| Compound | Symmetry | Case | Theory | Remark | ΔEf [eV] |
|---|---|---|---|---|---|
| Sc6Se5S | C2/m | neutral S interstitial, 36-atom cell, from the pure elements | PBEsol | - | 1.9 |
| Ba2PtGa | R3m | neutral Pt monovacancy, 28-atom cell, from the pure elements | r2SCAN | - | 2.3 |
| In2Ga5Sb7 | P1 | neutral Ga on the In site (site 1 of 2), 28-atom cell, from the pure elements | AM05 | doubtful: it includes the strain energy of another functional's geometry | -0.1 |
| TaCu2Al | P4mm | neutral Ta on the Al site, 32-atom cell, from the pure elements | PBEsol | - | 1.0 |
| Ti4SnBiN2 | P-6m2 | neutral N monovacancy, 32-atom cell, from the pure elements | r2SCAN | - | 4.4 |
| Zr4Mo4CN7 | Pm | neutral Zr monovacancy (site 2 of 4), 32-atom cell, from the pure elements | PET-OMAD-S (machine-learned potential) | - | 3.4 |
| Cd6SSe3Te2 | Cm | neutral F in an interstitial position, 24-atom cell, from the pure elements | HSE06 | doubtful: it includes the strain energy of another functional's geometry | -1.3 |
| ordered AlP0.125As0.875 | R3 | neutral Al monovacancy (site 2 of 4), 64-atom cell, from the pure elements | r2SCAN | - | 3.4 |
| CaHfO3 | Imma | neutral O monovacancy (3-fold site), 30-atom cell, from the pure elements | MACE-MPA-0 (machine-learned potential) | - | 6.9 |
| YHf2Rh3 | P4/mmm | neutral Rh monovacancy (13-fold site), 24-atom cell, from the pure elements | PBEsol | - | 2.4 |
| RbGeVCl6 | P312 | neutral Ge interstitial, 27-atom cell, from the pure elements | PBEsol | - | 1.8 |
| Sc2Rh5P2 | P4/mmm | neutral Rh interstitial, 36-atom cell, from the pure elements | LDA | doubtful: it includes the strain energy of another functional's geometry | 1.8 |
| ScAl5N6 | P3m1 | neutral Al monovacancy (site 4 of 5), 48-atom cell, from the pure elements | PET-OMat-S (machine-learned potential) | - | 8.7 |
| La6SiP2S3 | C2/m | neutral S monovacancy (site 2 of 2), 36-atom cell, from the pure elements | vdW-DF3-opt2 | doubtful: it includes the strain energy of another functional's geometry | 5.2 |
| TiTaRuAl5 | P4/mmm | neutral H in an interstitial position, 32-atom cell, from the pure elements | r2SCAN | - | 0.2 |
| Y3Ir2Ga9 | C2/m | neutral Ir monovacancy, 28-atom cell, from the pure elements | PBEsol | - | 1.2 |